Computed values

1. Zn₄BeS₅ (space group I-4m2): DFT (r2SCAN) (remark: signs depend on the cell's orientation) piezoelectric coefficient d15 -1.1 pC/N, piezoelectric coefficient d31 -0.8 pC/N
2. CaP₂N₄ (space group Cc): DFT (r2SCAN) (remark: signs depend on the cell's orientation) piezoelectric coefficient d11 14.0 pC/N, piezoelectric coefficient d12 -2.1 pC/N, piezoelectric coefficient d13 -6.9 pC/N, piezoelectric coefficient d15 -2.2 pC/N, piezoelectric coefficient d24 -6.3 pC/N, piezoelectric coefficient d26 -2.7 pC/N
3. MgCd7Te8 (space group F-43m): r2SCAN+rVV10 and r2SCAN (remark: signs depend on the cell's orientation) piezoelectric coefficient d14 5.3 pC/N
4. MgZrNi2Sb2 (space group I-42d): DFT (r2SCAN) (remark: signs depend on the cell's orientation) piezoelectric coefficient d14 1.8 pC/N, piezoelectric coefficient d36 2.2 pC/N